P63/mmc Ta2AlC(0001) on P63/mmc Ta3AlC2(0001) was studied in r²SCAN+rVV10, where its work of separation equals 6.96 J/m², its shortest distance across equals 3.00 Å and its contact potential equals 0.0537 eV.